Calculated properties

We ran r²SCAN with independent particles and HSE06's gap, at long wavelengths on LiMg3HgAuAl2O8 [P2/m] and found that its long-wave birefringence by independent particles is 0.152 and its long-wave refractive index by independent particles is 2.27. When Ga4As4H4IBr3 [Pm] is calculated with r²SCAN+rVV10 with independent particles and HSE06's gap, at long wavelengths, the long-wave birefringence by independent particles is 0.243 and the long-wave refractive index by independent particles is 2.40.